Calculated properties

At the DD-PBE0 on HSE06 geometries level, the N(O)-Y(Zr) associate in monoclinic ZrO2 in P2_1/c (charge -1, spin 1/2, on the O site with 4 Zr at a mean 2.21 Å, about C1 symmetry, nucleus: N with 3 Zr at 2.17 to 2.25 Å and 1 Y at 2.46 Å, part of the defect and with the most spin) (remark: this charge is never the stable one) shows an isotropic hyperfine parameter A_iso of ¹⁴N of 15.3 MHz, a ¹⁴N anisotropic hyperfine constant b (A∥ = a + 2b) of 35.9 MHz, a quadrupolar coupling constant CQ for nitrogen-14 of 6.04 MHz and a local spin population from Voronoi analysis of 0.812 electrons.